Simulation summary

At the rev-vdW-DF2 level, the band of the symmetric N-H stretch of NH2 bonded to Si (one mode per cell) at the reacting site before the step N-H* + N-HfCl3* → (N)2HfCl2* + HCl (earlier: HfCl4 binds at N-H and loses Cl as HCl) on β-Si3N4(0001) covered with NH2 (6.0 nm⁻²) and NH (6.0 nm⁻²) (1.5 nm² cell) shows a d_avg of the bonds involved in the stretching mode of 1.018 Å.
At the rev-vdW-DF2 level, the band of the O-H stretch of OH bonded to Hf and Si (one mode per cell) at the reacting site after the step O-HfBr3* + H2O → O-HfBr2(OH)* + HBr (earlier: HfBr4 binds at O-H and loses Br as HBr) on hydroxylated (101) face of α-cristobalite SiO2 with 4.9 OH nm⁻² present as single silanols (1.6 nm² cell) (remark: the product may have lower forms) shows a d_avg of the bonds involved in the stretching mode of 0.976 Å.
According to rev-vdW-DF2, the band of the antisymmetric Al-N stretch of NH bonded to three Al (9 modes per cell) on (NH2 + H)/AlN(10-10) at full coverage (one NH2 atop each surface Al, one H atop each surface N) (0.9 nm² cell) has a d_avg of the bonds involved in the stretching mode of 1.896 Å.
According to rev-vdW-DF2, the band of the C-O stretch of O bonded to C and Ru (one mode per cell) at the reacting site after the step CoCp(CO)2 → Co(C5H5)(CO)* + CO* on pristine Ru(0001) (1.0 nm² cell) (remark: the product may have lower forms) has a d_avg of the bonds involved in the stretching mode of 1.247 Å.